Computed values

crystal; system; theory; remark; spin-up resistance-area product [fΩ m²]; spin-down specific resistance [fΩ m²]
substitutional Co on the Ru site of the Σ9(221)[1-10] symmetric tilt grain boundary in CsCl-type RuAl; 3.75 at/nm² of solute; LDA + Landauer transport; "the same calculation in r2SCAN missed its lab check on pure metals' clean boundaries; the functionals differ widely on the added resistance; what a magnetic solute adds depends strongly on the functional; the functionals differ on the solute's moment; may not be converged"; 2.13; 1.68
Mn solute at the bcc Mo Σ7 (321)[-111] STGB; sitting substitutionally on Mo positions, solute excess counted as 2.69 solute atoms per nm²; PBEsol + Landauer transport; "the same calculation in r2SCAN missed its lab check on pure metals' clean boundaries; the solute changed the boundary's structure; the functionals differ widely on the added resistance; what a magnetic solute adds depends strongly on the functional; the functionals differ on the solute's moment; may not be converged"; 1.58; 1.50
Mn solute at the Σ9 (221)[1-10] STGB in fcc Rh; sitting substitutionally on Rh positions, solute excess counted as 2.31 solute atoms per nm²; PBEsol + Landauer transport; "the same calculation in r2SCAN missed its lab check on pure metals' clean boundaries; what a magnetic solute adds depends strongly on the functional; may not be converged"; 0.863; 1.04
the (43-74) twin boundary in WC-type TaN; -; LDA + Landauer transport; "the same calculation in r2SCAN missed its lab check on pure metals' clean boundaries; a lower structure may exist; sensitive to the cell, as the crystal has few channels; its magnetic state is unsure"; 46.6; 46.6